crystal & system & method & remark & result \\
\hline
densified amorphous SiO2 network & one Xe atom, passing through a ring of 9 Si and 9 O at one periodic cell's bottleneck, centred 1.64 Å from the nearest atom of the undisturbed structure, closest contact 2.68 Å between Xe of the gas and O of the glass & rev-vdW-DF2 on r2SCAN+rVV10 geometries & not checked against measurements; the glass is a bond-switching model & permeation activation energy EP (maximum along the most favorable pathway through the glass, measured from the free gas) 4.46 eV; diffusion energy barrier ΔE_diff (top of the easiest pathway through the glass, with the lowest-energy site as zero) 3.58 eV \\
amorphous silicon oxycarbide with 9% C and no H (modelled as Si42C10O64) & one H2O molecule & r2SCAN on r2SCAN+rVV10 geometries & not checked against measurements; the glass is a bond-switching model; for the intact gas, which may also react with the glass; in some cells the gas only turns or shifts at the saddle, or the top is approximate, as no saddle converged & median percolation barrier for permeation through 5 glass cells, each measured from the free gas 0.18 eV; median Ea for diffusion (highest transition state on the easiest route through the glass vs. the most stable site, n = 5 cells) 0.85 eV \\
hydrogenated amorphous carbon (a-C:H) with 36% H (modelled as C96H54) & one CO molecule, at one cell's bottleneck, in a ring of 23 C atoms, centred 1.57 Å from the nearest atom of the undisturbed glass, closest contact O to H 2.06 Å & r2SCAN+rVV10 & not checked against measurements; the glass is a bond-switching model; for the intact gas, which may also react with the glass & permeation activation energy EP (maximum along the most favorable pathway through the glass, measured from the free gas) 1.65 eV; diffusion energy barrier ΔE_diff (top of the easiest pathway through the glass, with the lowest-energy site as zero) 1.52 eV; ZPE correction to the activation energy of permeation 0.06 eV \\
low-k organosilicate glass (SiCOH) with a 2:3 CH3:Si ratio (Si27C18O45H54 supercell) & one Kr atom, one amorphous cell, at the diffusion path's bottleneck, nearest atom 1.54 Å from its center in the gas-free matrix, minimum penetrant–matrix distance Kr–H 2.74 Å & r2SCAN on r2SCAN+rVV10 geometries & not checked against measurements; the glass is a bond-switching model & permeation activation energy EP (maximum along the most favorable pathway through the glass, measured from the free gas) 0.96 eV; diffusion energy barrier ΔE_diff (top of the easiest pathway through the glass, with the lowest-energy site as zero) 0.88 eV \\
hydrogenated amorphous silicon carbonitride (a-SiCN:H, 21 at.% H, Si46N32C26H28 cell) & one He atom, at the diffusion bottleneck of one supercell, ring containing 10 Si, 6 C and 4 N, centred 1.73 Å from the nearest atom of the undistorted network, closest approach He···H 1.93 Å & r2SCAN+rVV10 & not checked against measurements; the glass is a bond-switching model & permeation activation energy EP (maximum along the most favorable pathway through the glass, measured from the free gas) 0.20 eV; diffusion energy barrier ΔE_diff (top of the easiest pathway through the glass, with the lowest-energy site as zero) 0.22 eV; ZPE correction to the activation energy of permeation 0.04 eV \\
Si28B6P4O75 model of BPSG with three B and two P for every 14 Si & one Cl2 molecule, at the bottleneck of one simulation cell, in a ring of 6 Si, 1 B, 1 P and 8 O atoms, centered 1.83 Å from the nearest atom of the unperturbed glass, shortest contact Cl–O 2.69 Å & r2SCAN on r2SCAN+rVV10 geometries & not checked against measurements; the glass is a bond-switching model; a lower path may be missing & permeation activation energy EP (maximum along the most favorable pathway through the glass, measured from the free gas) 1.88 eV; diffusion energy barrier ΔE_diff (top of the easiest pathway through the glass, with the lowest-energy site as zero) 1.77 eV \\